Simulation summary

When a zinc interstitial (Znᵢ) in B3 AlAs is calculated with DD-RSH-CAM, the distance from the Zn atom to its nearest neighbour, As (charge +2) is 2.49 Å, the distance from the Zn atom to its nearest neighbour, Al (charge +1) is 2.60 Å and the distance from the Zn atom to its nearest neighbour, Al (charge 0) is 2.56 Å.